Simulation summary

With DFT (PBEsol), we obtain for LuScMn4C4 (F222, #22) (remark: doubtful: the cell and its end members may not have kept one structure) an energy of mixing ΔE_mix (reference states: ScMn2C2 and LuMn2C2, both in space group Fddd) of 2.246 meV per atom.